Calculated properties

Crystal, Space group, System, Method, Remark, Result
GaAs (gallium arsenide), -, complex formed by S substituting for As and As on the Ga site, HSE06, at or just beyond a band edge in HSE06, trap level Et − Ev (+/-) 1.41 eV; trap depth Ec − Et (+/-) -0.06 eV
tetragonal SrCu2(BO3)2 (SCBO), "I4/mcm, tetragonal", "(1 0 1) surface plane, O termination above Cu", r²SCAN, -, sphere-integrated magnetic moment of the topmost copper atoms 0.56 Bohr magnetons
orthorhombic intermetallic Fe7Co(0 1 1) slab, "Immm, orthorhombic", half a layer of Fe termination above Fe and Co, r²SCAN, -, workfunction 4.4 eV
monoclinic C14H8AgN5(1 1 0) slab, "C2/c, monoclinic", "Ag termination above N, H and N", r2SCAN+rVV10, -, theoretical energy gap at the surface 1.72 eV
MgTe0.896Se0.104, "P6_3mc, hexagonal", chemically disordered alloy, r2SCAN+rVV10, -, ΔHf -1.1 eV atom⁻¹
tetragonal La4Si2O7Se3, "I4_1/amd, tetragonal", "F substituting for Se, site 4a: 0 0.75 0.12", r2SCAN with HSE06 band edges, -, trap level Et − Ev (+/0) 3.23 eV; trap depth Ec − Et (+/0) 0.10 eV
monoclinic LaTaO4, P21/c, "(100) surface, ending in O over LaO", r²SCAN, -, vertical relaxation of surface oxygen (negative towards the centre of the slab) -0.06 angstrom
Sr6YRh(BO3)6, R-3, "N on O's site, site 18f at 0.04 0.16 0.39", r2SCAN with HSE06 band edges, -, number of unpaired electrons (q = +1) 0.00; number of unpaired electrons (q = 0) 1; number of unpaired electrons (q = -1) 0.00
NdPS, Pnma, "(001) surface, ending in S over S and Nd", r²SCAN, 4f levels left out, average surface stress (fxx + fyy)/2 (positive in tension) 2.6 N/m
NiAs-type platinum monobismuthide, -, dilute Ga impurity, r²SCAN, it replaces Bi; with a chemical potential of -0.56 eV for the replaced atom, enthalpy of dissolution of the solute from its elemental form -0.93 eV
cubic magnesium gallium nitride (Mg6Ga2N), "Fm-3m, cubic", "(1 1 1) surface plane, Mg3Ga termination above N", r²SCAN, -, workfunction 4.0 eV
CdZn4S5, P3m1, "(11-20) surface, ending in CdZn4S5 over CdZn4S5", r²SCAN, -, theoretical energy gap at the surface 1.97 eV
monoclinic HfZrO4 (HZO), "Pc, monoclinic", "vacancy on the Hf sublattice, chemically ordered alloy", PBE0, v_Hf(0) can rearrange into a lower defect; the host may rearrange around v_Hf(0); the host may rearrange around v_Hf(-1); v_Hf can rearrange into a lower defect, trap level Et − Ev (0/-) 1.94 eV
triclinic Ca4P6O19, "P-1, triclinic", "Na substituting for Ca, Wyckoff position 2i (0.19, 0.01, 0.63)", HSE06, further charges may be stable, trap level Et − Ev (0/-) 1.04 eV; trap depth Ec − Et (0/-) 6.39 eV
Al4GeO8, C2/m, "(71-1) surface, ending in Al4GeO8 over Al4GeO8, from the bulk band edges", HSE06, -, E_vac − E_VBM 9.4 eV
rhombohedral intermetallic Zr3Pt4(10-11) slab, "R-3, rhombohedral", half a layer of Zr2Pt termination above Pt, r²SCAN, -, surface energy γ 1.9 J/m^2